Simulation summary

With PBEsol, we obtain for Ru2Ni3Cu2 (R3m) (remark: doubtful) a magnetization M of 0.09 μB/atom.
With PBEsol+SOC, we obtain for Ca5 Ir3 O6 S6 (No. 189) a magnetization M of 0.13 μB/atom.
Calculations on the (110) surface of MnCu3Al4 (P4/mmm) (6.2 Å film) with PBEsol yield a magnetization M of 0.33 μB/atom.
With PBEsol, we obtain for a (001) film of Pb2RuBiO6 (about 8 Å thick (on the ordered crystal's own axes), with Ba for the outermost Pb) a magnetization M of 0.30 μB/atom.
With r2SCAN+rVV10, we obtain for a Bi1 Mn1 O4(010) slab (No. 65) (6.7 Å film) a magnetization M of 0.44 μB/atom.
With r2SCAN, we obtain for a Hf2 O8 Ti1 W1(100) slab (No. 44) (10.0 Å film) (remark: doubtful) a magnetization M of 0.17 μB/atom.
With MS1, we obtain for a (100)-oriented slab of Cs1 S3 V1 (about 10 Å thick (on the ordered crystal's own axes)) a magnetization M of 0.20 μB/atom.
With HSE06, we obtain for a Fe5 Pd1 Pt4(101) slab (No. 123) (10.6 Å film) a magnetization M of 1.87 μB/atom.
With PBEsol, we obtain for a Mg1 Mn1 Pt1 Rh1(110) slab (No. 216) (6.5 Å film) a magnetization M of 1.06 μB/atom.
Calculations on a Fe4 Ni4 Pt5(101) slab (No. 87) (10.3 Å film) with r2SCAN yield a magnetization M of 1.41 μB/atom.
Calculations on Ca1 Cu3 Ge2 O12 Si2 (No. 12) with r2SCAN+rVV10 yield a magnetization M of 0.15 μB/atom.
With r2SCAN, we obtain for Ni8 Zr1 (No. 139) a magnetization M of 0.36 μB/atom.